r2SCAN+rVV10 gives Lu2PSe [P4/mmm, No. 123] a bulk modulus of 99 GPa.